gas-phase reaction Rh(Me-amd)(C2H4)2 + H2 → RhH(C2H4)2 + HMe-amd, Me-amd: N,N'-dimethylacetamidinato; ωB97M-V//PBE0-D3(BJ) (remark: not checked against measurements); Gibbs energy of reaction at 700 K and 1 bar: 36 kJ/mol